Computed values

adsorbate-free Pd (111) facet, surface Pd atom (bonded to 9 Pd, and to N and 3 Si of the adsorbate; 0.1 Å below the adsorbate-free surface's top heavy atom) beside reacted trisilylamine (split into H6NSi3 (on Pd) and 3 × H (on Pd)), coverage = 0.95/nm2; PBEsol ΔSCF on r2SCAN+rVV10 geometries (remark: its lab check passed, but had no case like this; other products may be lower); Pd 3d5/2 binding energy (referenced to the Fermi level, calibrated to one measured line) 335.46 eV; Pd 3d5/2 CLS relative to the substrate component 0.37 eV